Relaxed structures from a DFT study of B on Si's site next to B on Si's site in SiC (F-43m); 3C polytype

They can include metastable forms, forms that only their symmetry keeps from distorting, and reference structures, such as a clean host or a free molecule. Many lattices were held, and may come from another functional. Learned potentials proposed many of the starting structures, and made any amorphous part.

A supercell with the defect (2 B, 45 C and 43 Si atoms, charge -1, net moment 1 μB), relaxed in r2SCAN:
90
Lattice="6.535 6.535 -4.3567 -6.535 4.3567 -6.535 -6.535 4.3567 6.535" pbc="T T T"
C -1.09 9.995 -9.609
Si -0.036 8.742 -8.704
B -2.187 10.889 -8.715
C -3.201 9.874 -7.691
C -1.087 7.623 -7.62
C 1.102 9.8 -7.612
Si -2.183 8.75 -6.57
Si -4.333 10.889 -6.567
Si -0.026 10.893 -6.563
Si -4.351 6.549 -6.546
Si 0.007 6.537 -6.529
Si 2.186 8.703 -6.523
C -3.269 7.645 -5.459
C -5.455 9.826 -5.455
C -1.092 5.445 -5.45
C -5.434 5.458 -5.449
C 1.121 7.599 -5.43
C -1.081 9.796 -5.446
C -3.272 11.981 -5.445
C -5.468 14.164 -5.428
Si -4.359 4.356 -4.358
Si 0 4.361 -4.354
Si -6.562 6.507 -4.355
Si -2.182 6.544 -4.366
Si -4.372 8.72 -4.366
Si 0.014 8.702 -4.359
Si -6.57 10.922 -4.358
Si -2.179 10.887 -4.363
Si -4.366 13.07 -4.357
Si 2.244 6.498 -4.313
Si 6.5 6.544 -4.328
C -1.09 3.269 -3.264
C -7.675 5.394 -3.319
C -3.266 5.446 -3.268
C 1.085 5.447 -3.266
C -5.455 7.617 -3.273
C -1.091 7.624 -3.27
C -7.621 9.798 -3.271
C -3.278 9.806 -3.27
C 1.1 9.787 -3.264
C -5.469 11.999 -3.263
C 3.333 7.555 -3.192
Si 0.008 2.186 -2.175
Si -2.181 4.354 -2.167
Si 2.244 4.4 -2.214
Si -8.714 6.504 -2.207
Si -4.364 6.532 -2.184
Si 0.002 6.538 -2.174
Si -6.534 8.707 -2.18
Si -2.182 8.715 -2.182
Si 2.202 8.676 -2.175
Si -8.704 10.922 -2.218
Si -4.367 10.898 -2.177
C -1.088 1.093 -1.09
C -3.262 3.254 -1.075
C 1.119 3.288 -1.112
C -5.454 5.441 -1.097
C -1.091 5.455 -1.081
C -7.628 7.614 -1.101
C -3.273 7.621 -1.095
C 1.069 7.629 -1.07
C -9.799 9.82 -1.11
C -5.44 9.8 -1.081
C -1.088 9.803 -1.094
C -3.264 11.961 -1.073
Si -2.183 2.142 0.038
Si -4.361 4.345 -0.004
Si 0.011 4.361 -0.006
Si -6.54 6.531 -0.007
Si -2.19 6.544 0.01
Si -8.715 8.715 -0.015
Si -4.346 8.707 0.012
Si -0.037 8.717 0.029
Si -2.169 10.854 0.031
C -1.083 3.267 1.083
C -7.622 5.439 1.09
C -3.274 5.44 1.085
C -9.802 7.622 1.087
C -5.453 7.621 1.086
C -1.186 7.694 1.157
C -3.194 9.704 1.16
B -2.371 8.521 1.985
Si -2.179 4.349 2.176
Si -6.524 4.35 2.177
Si -8.712 6.526 2.186
Si -4.346 6.546 2.172
C -3.194 7.695 3.168
C -3.273 3.265 3.271
C -5.438 5.454 3.267
Si -4.362 4.355 4.361

A supercell with the defect (2 B, 45 C and 43 Si atoms, charge -1, net moment 1 μB), relaxed in HSE06:
90
Lattice="6.535 6.535 -4.3567 -6.535 4.3567 -6.535 -6.535 4.3567 6.535" pbc="T T T"
C -1.089 10.003 -9.602
Si -0.035 8.743 -8.703
B -2.188 10.896 -8.708
C -3.197 9.879 -7.694
C -1.087 7.623 -7.62
C 1.102 9.799 -7.612
Si -2.182 8.751 -6.571
Si -4.332 10.889 -6.567
Si -0.027 10.893 -6.564
Si -4.35 6.55 -6.546
Si 0.007 6.536 -6.528
Si 2.186 8.703 -6.523
C -3.268 7.646 -5.459
C -5.455 9.826 -5.455
C -1.093 5.445 -5.45
C -5.433 5.459 -5.449
C 1.123 7.597 -5.428
C -1.081 9.796 -5.445
C -3.272 11.981 -5.445
C -5.469 14.164 -5.428
Si -4.359 4.356 -4.358
Si 0 4.361 -4.354
Si -6.563 6.506 -4.355
Si -2.183 6.544 -4.366
Si -4.373 8.72 -4.366
Si 0.014 8.702 -4.359
Si -6.571 10.922 -4.359
Si -2.179 10.887 -4.363
Si -4.366 13.07 -4.357
Si 2.246 6.497 -4.312
Si 6.502 6.546 -4.327
C -1.09 3.269 -3.264
C -7.68 5.39 -3.323
C -3.266 5.446 -3.269
C 1.085 5.447 -3.266
C -5.456 7.616 -3.273
C -1.091 7.624 -3.27
C -7.621 9.798 -3.271
C -3.279 9.806 -3.27
C 1.101 9.786 -3.264
C -5.47 12 -3.264
C 3.336 7.552 -3.188
Si 0.008 2.186 -2.175
Si -2.181 4.354 -2.167
Si 2.246 4.401 -2.215
Si -8.713 6.504 -2.207
Si -4.364 6.532 -2.185
Si 0.002 6.538 -2.174
Si -6.534 8.707 -2.179
Si -2.182 8.715 -2.182
Si 2.202 8.675 -2.175
Si -8.704 10.922 -2.219
Si -4.368 10.899 -2.177
C -1.087 1.093 -1.09
C -3.262 3.253 -1.074
C 1.121 3.289 -1.113
C -5.455 5.441 -1.098
C -1.092 5.455 -1.081
C -7.628 7.613 -1.101
C -3.274 7.621 -1.096
C 1.068 7.629 -1.069
C -9.799 9.82 -1.111
C -5.44 9.8 -1.081
C -1.088 9.803 -1.094
C -3.264 11.96 -1.072
Si -2.183 2.142 0.039
Si -4.362 4.345 -0.005
Si 0.012 4.361 -0.007
Si -6.54 6.53 -0.007
Si -2.191 6.543 0.009
Si -8.715 8.715 -0.015
Si -4.347 8.706 0.012
Si -0.038 8.716 0.029
Si -2.169 10.853 0.031
C -1.082 3.267 1.083
C -7.622 5.439 1.09
C -3.275 5.439 1.084
C -9.801 7.622 1.088
C -5.453 7.621 1.086
C -1.189 7.695 1.158
C -3.192 9.701 1.161
B -2.377 8.514 1.978
Si -6.524 4.35 2.177
Si -2.179 4.348 2.176
Si -8.712 6.525 2.187
Si -4.346 6.546 2.171
C -3.192 7.696 3.165
C -3.274 3.265 3.271
C -5.438 5.454 3.267
Si -4.363 4.355 4.361

A supercell with the defect (2 B, 45 C and 43 Si atoms, charge -1, net moment 1 μB), relaxed in PBEsol:
90
Lattice="6.535 6.535 -4.3567 -6.535 4.3567 -6.535 -6.535 4.3567 6.535" pbc="T T T"
C -1.2 9.876 -9.729
B -2.216 10.842 -8.762
Si -0.063 8.741 -8.736
C -3.193 9.882 -7.7
C -1.085 7.621 -7.617
C 1.087 9.795 -7.629
Si -2.184 8.747 -6.573
Si -4.333 10.888 -6.569
Si -0.033 10.885 -6.573
Si -4.36 6.539 -6.547
Si 0.008 6.537 -6.529
Si 2.177 8.703 -6.531
C -5.45 5.44 -5.455
C -1.092 5.442 -5.452
C -3.273 7.64 -5.462
C -5.452 9.824 -5.456
C 1.118 7.601 -5.429
C -1.083 9.794 -5.445
C -3.27 11.979 -5.446
C -5.462 14.165 -5.432
Si -4.365 4.352 -4.362
Si -0.001 4.362 -4.351
Si -6.568 6.497 -4.364
Si -2.184 6.543 -4.368
Si -4.372 8.718 -4.368
Si 0.013 8.703 -4.358
Si -6.565 10.927 -4.362
Si -2.178 10.888 -4.361
Si -4.366 13.069 -4.358
Si 2.24 6.503 -4.32
Si 6.473 6.511 -4.331
C -1.09 3.272 -3.261
C -7.684 5.369 -3.342
C -3.269 5.446 -3.269
C 1.086 5.449 -3.264
C -5.457 7.611 -3.275
C -1.092 7.624 -3.271
C -7.617 9.801 -3.269
C -3.278 9.804 -3.27
C 1.104 9.787 -3.263
C -5.463 11.996 -3.262
C 3.34 7.545 -3.184
Si 0.009 2.187 -2.173
Si -2.182 4.358 -2.162
Si 2.241 4.393 -2.209
Si -8.716 6.493 -2.218
Si -4.363 6.534 -2.182
Si 0 6.539 -2.173
Si -6.532 8.708 -2.179
Si -2.179 8.718 -2.18
Si 2.203 8.674 -2.175
Si -8.707 10.925 -2.212
Si -4.367 10.899 -2.177
C -1.086 1.095 -1.092
C -3.267 3.254 -1.076
C 1.116 3.288 -1.109
C -5.455 5.44 -1.1
C -1.094 5.463 -1.072
C -7.625 7.607 -1.106
C -3.268 7.628 -1.086
C 1.071 7.63 -1.071
C -9.799 9.816 -1.109
C -5.435 9.798 -1.077
C -1.085 9.806 -1.092
C -3.265 11.964 -1.075
Si -2.184 2.139 0.035
Si -4.36 4.349 -0.001
Si 0.009 4.362 -0.006
Si -6.536 6.531 -0.005
Si -2.179 6.567 0.033
Si -8.716 8.711 -0.018
Si -4.331 8.718 0.029
Si -0.033 8.714 0.034
Si -2.174 10.861 0.032
C -1.085 3.267 1.082
C -7.619 5.441 1.092
C -3.269 5.45 1.091
C -9.8 7.62 1.087
C -5.444 7.627 1.092
C -1.171 7.718 1.181
C -3.18 9.723 1.178
B -2.258 8.655 2.118
Si -6.518 4.354 2.181
Si -2.176 4.352 2.179
Si -8.712 6.528 2.188
Si -4.329 6.565 2.184
C -3.18 7.713 3.188
C -3.271 3.264 3.269
C -5.431 5.461 3.268
Si -4.362 4.355 4.361

A supercell with the defect (2 B, 45 C and 43 Si atoms, charge -1, net moment 1 μB), relaxed in RPBE:
90
Lattice="6.535 6.535 -4.3567 -6.535 4.3567 -6.535 -6.535 4.3567 6.535" pbc="T T T"
C -1.158 9.927 -9.678
Si -0.052 8.739 -8.724
B -2.206 10.862 -8.742
C -3.196 9.881 -7.698
C -1.086 7.621 -7.618
C 1.092 9.796 -7.622
Si -2.184 8.749 -6.572
Si -4.333 10.887 -6.568
Si -0.031 10.889 -6.57
Si -4.356 6.543 -6.547
Si 0.008 6.536 -6.528
Si 2.18 8.702 -6.528
C -5.444 5.447 -5.453
C -1.092 5.443 -5.451
C -3.272 7.642 -5.461
C -5.453 9.825 -5.456
C 1.12 7.599 -5.429
C -1.082 9.795 -5.445
C -3.271 11.98 -5.446
C -5.465 14.165 -5.43
Si -4.363 4.353 -4.361
Si 0 4.362 -4.352
Si -6.566 6.5 -4.36
Si -2.183 6.543 -4.368
Si -4.373 8.719 -4.367
Si 0.014 8.703 -4.359
Si -6.566 10.924 -4.361
Si -2.178 10.887 -4.362
Si -4.366 13.07 -4.358
Si 2.242 6.502 -4.317
Si 6.483 6.524 -4.331
C -1.091 3.271 -3.262
C -7.683 5.375 -3.337
C -3.268 5.446 -3.269
C 1.086 5.448 -3.265
C -5.457 7.613 -3.275
C -1.092 7.624 -3.271
C -7.618 9.8 -3.27
C -3.278 9.804 -3.27
C 1.103 9.787 -3.263
C -5.465 11.997 -3.263
C 3.338 7.548 -3.186
Si 0.009 2.187 -2.174
Si -2.182 4.357 -2.164
Si 2.243 4.396 -2.21
Si -8.714 6.497 -2.214
Si -4.363 6.533 -2.183
Si 0.002 6.538 -2.174
Si -6.532 8.707 -2.179
Si -2.18 8.717 -2.181
Si 2.202 8.675 -2.175
Si -8.706 10.923 -2.214
Si -4.367 10.899 -2.177
C -1.087 1.095 -1.092
C -3.265 3.254 -1.075
C 1.118 3.289 -1.111
C -5.455 5.44 -1.1
C -1.093 5.46 -1.076
C -7.626 7.609 -1.105
C -3.27 7.626 -1.09
C 1.07 7.63 -1.07
C -9.799 9.818 -1.109
C -5.436 9.799 -1.078
C -1.086 9.805 -1.093
C -3.264 11.962 -1.074
Si -2.185 2.141 0.037
Si -4.361 4.348 -0.002
Si 0.01 4.361 -0.006
Si -6.537 6.531 -0.005
Si -2.182 6.558 0.024
Si -8.715 8.712 -0.017
Si -4.336 8.714 0.024
Si -0.034 8.715 0.032
Si -2.172 10.859 0.032
C -1.084 3.267 1.082
C -7.62 5.44 1.091
C -3.27 5.446 1.089
C -9.8 7.621 1.087
C -5.447 7.625 1.09
C -1.177 7.71 1.173
C -3.184 9.716 1.173
B -2.305 8.597 2.061
Si -6.52 4.352 2.179
Si -2.177 4.35 2.178
Si -8.712 6.527 2.188
Si -4.335 6.558 2.179
C -3.183 7.708 3.181
C -3.272 3.264 3.27
C -5.434 5.459 3.268
Si -4.362 4.355 4.361
